Computed values

When ordered In0.5Ga0.5As0.25P0.75 (C2, no. 5) is calculated with SCAN+rVV10, the mixing energy relative to InGaP2 and InGaAs2 in the I-42d structure is 3.830 meV/atom.